DFT results

crystal & space group & case & theory & remark & result \\
\hline
zirconium copper phosphide Zr$_2$CuP & Amm2 & neutral Zr vacancy (next to 4 Cu and 3 P), 28-atom cell & mTASK & - & DOS within ~0.4 eV of E$_F$ 0.524 states/eV per atom \\
rubidium silver chloride RbAg$_2$Cl$_3$ & Immm & (1 0 0) surface plane, 8.5 Å film & r2SCAN+D3(BJ) & - & ionization potential 5.26 eV \\
NbMo3S2Se6 & P3m1 & neutral Mo vacancy (site 3 of 3), 36-atom cell, from the pure elements & PET-MAD-S 1.6 (machine-learned potential) & doubtful: it includes the strain energy of another functional's geometry & E$_{form}$ 5.42 eV \\
Nb$_9$SeS$_8$ & R3m & close pair & SCAN+rVV10 & doubtful: it includes the strain energy of another functional's geometry & pairwise interaction energy ΔE$_{int}$ (positive = repulsive) -0.104 eV \\